{"formula": "Ga replacing As near the interface between an Al2O3 overlayer and cation-terminated In0.5Ga0.5As(001)", "case": "site 8.0 Å inside In0.5Ga0.5As from interface 1, where the upper (001) face of In0.5Ga0.5As, terminated by cations, meets Al2O3, with 2 Ga and 2 In nearest neighbours", "xc": "HSE", "remark": "one site in one model; one charge is only metastable; this method missed its lab check", "vertical level above valence band of In0.5Ga0.5As (charge +2 to +1) [eV]": -0.10, "relaxation energy after the vertical transition (charge +2 to +1) [eV]": 0.24, "mass-weighted displacement ΔQ between the charge states (+2/+1) [amu^½ Å]": 3.8}
{"formula": "alpha-quartz GeO2", "sg": "P3121", "case": "vacancy of Ge, net spin 1 μB at charge -3 and 0 μB at charge -4", "xc": "r²SCAN", "remark": "one charge is never the lowest (negative U); an unsure charge correction; this method missed its lab check", "transition level above valence band (-3/-4) [eV]": 3.23, "transition level below conduction band (-3/-4) [eV]": 0.99}